{"formula": "Rb2MoSe4", "sg": "P21/m", "xc": "r2SCAN+rVV10", "density [g/cm³]": 4.21, "cohesive energy [eV/atom]": 3.61}
{"formula": "Ba2MgMoN4", "sg": "I-4, #82", "xc": "r2SCAN", "computed Kane energy of the transition across the least direct gap [eV]": 0.72}
{"formula": "SrCa3Pd", "sg": "Aem2, #39", "xc": "r2SCAN", "volume [Å³ per atom]": 36.5}
{"formula": "Ba2AcN2Cl", "sg": "P-3m1, #164", "xc": "r2SCAN+rVV10", "formation energy [eV per atom]": -1.55}
{"formula": "Tl2PdS2", "sg": "Pbam", "xc": "r2SCAN", "density [g/cm³]": 8.02, "energy above competing phases [meV/atom]": 23, "cohesive energy [eV/atom]": 3.27}
{"formula": "Li6CaCd2O6", "sg": "R-3, #148", "xc": "HSE06", "computed band gap [eV]": 4.22}
{"formula": "Cs3As2Cl9", "sg": "P-3m1", "xc": "r2SCAN+rVV10", "formation energy [eV per atom]": -1.61}
{"formula": "Li2MgCl4", "sg": "Imma", "xc": "r2SCAN", "net magnetic moment [μB per atom]": 0.00}